Simulation summary

hybrid DFT (HSE06) gives Ca₃Ga₂O₆ (space group I4/mmm) a calculated least direct gap of 4.18 eV, a density of 4.38 g/cm³ and an energy above competing phases of 86 meV/atom.